{"compound": "2H-AgNiO2", "space_group": "P63/mmc", "system": "Co substituting for Ag, 1 in 8", "method": "HSE12", "net spin magnetisation per cell [μB]": 12, "maximum atom-resolved spin moment [μB]": 2.373}
{"compound": "Pt5Ge2", "space_group": "C2/c", "system": "(001) surface, 11.1 Å film", "method": "HISS", "calculated band-gap energy [eV]": 0.00}